First-principles data

Calculations on As in place of Si at the interface of SiO2 on Si(001), abrupt model (1.69×10¹⁴ per cm²) with HSE06 hybrid DFT (remark: includes band bending; an idealized interface; this method failed its lab check) yield a potential step from the dopant (rise of SiO2's bands against Si's) of -0.80 eV.
Calculations on Sb segregated at the SiO2/Si(110) interface on the Si site, abrupt interface model (1.59×10¹⁴ per cm²) with HSE06 hybrid DFT (remark: a nearly equal site gives another shift; includes band bending; an idealized interface; this method failed its lab check) yield a potential step from the dopant (rise of SiO2's bands against Si's) of -0.65 eV.
Calculations on substitutional La at the SiO2/Si(001) interface, Si site, rough interface model (1.69×10¹⁴ per cm²) with r2SCAN meta-GGA (remark: a lone dopant may differ; an idealized interface; this method failed its lab check) yield a potential step from the dopant (rise of SiO2's bands against Si's) of -1.06 eV.
Calculations on an interstitial sodium atom at the interface of SiO2 grown on (001)-oriented Si0.75Ge0.25 (1.66×10¹⁴ per cm²) with HSE06 hybrid DFT (remark: includes band bending; a lone dopant may differ; an idealized interface; this method failed its lab check) yield a potential step from the dopant (rise of SiO2's bands against Si0.75Ge0.25's) of -2.29 eV.
Calculations on the GeO2/Ge(001) heterojunction with Ga replacing an interfacial Ge atom (1.55×10¹⁴ per cm²) with r2SCAN meta-GGA (remark: includes band bending; an idealized interface; this method failed its lab check) yield a potential step from the dopant (rise of GeO2's bands against Ge's) of 0.61 eV.
Calculations on substitutional P at the SiO2/Si(001) interface, Si site, graded interface model (0.84×10¹⁴ per cm²) with r2SCAN meta-GGA (remark: includes band bending; an idealized interface; this method failed its lab check) yield a potential step from the dopant (rise of SiO2's bands against Si's) of -0.40 eV.
With HSE06 hybrid DFT, we obtain for the GeO2/Ge(001) heterojunction with As replacing an interfacial Ge atom (1.55×10¹⁴ per cm²) (remark: a nearly equal site gives another shift; includes band bending; an idealized interface; this method failed its lab check) a potential step from the dopant (rise of GeO2's bands against Ge's) of -0.17 eV.
Calculations on Fe as an interstitial at the interface of SiO2 on 4H-SiC(0001) (1.74×10¹⁴ per cm²) with r2SCAN meta-GGA (remark: includes band bending; an idealized interface; this method failed its lab check) yield a potential step from the dopant (rise of SiO2's bands against SiC's) of -0.47 eV.
With HSE06 hybrid DFT, we obtain for interstitial fluorine at an abrupt SiO2/Si(111) interface (1.95×10¹⁴ per cm²) (remark: another sort of site lies lower; includes band bending; an idealized interface; this method failed its lab check) a potential step from the dopant (rise of SiO2's bands against Si's) of 0.19 eV.
With r2SCAN meta-GGA, we obtain for an interstitial fluorine atom at the interface of SiO2 grown on (001)-oriented Si0.75Ge0.25 (0.83×10¹⁴ per cm²) (remark: another sort of site lies lower; includes band bending; an idealized interface; this method failed its lab check) a potential step from the dopant (rise of SiO2's bands against Si0.75Ge0.25's) of 0.14 eV.
With r2SCAN meta-GGA, we obtain for interfacial As occupying Ge or Si lattice sites in the SiO2/Si0.5Ge0.5(001) heterostructure (1.62×10¹⁴ per cm²) (remark: includes band bending; an idealized interface; this method failed its lab check) a potential step from the dopant (rise of SiO2's bands against Si0.5Ge0.5's) of -0.63 eV.
With r2SCAN meta-GGA, we obtain for interstitial Cu at the SiO2/Si(001) interface, graded model (0.84×10¹⁴ per cm²) (remark: includes band bending; an idealized interface; this method failed its lab check) a potential step from the dopant (rise of SiO2's bands against Si's) of -0.23 eV.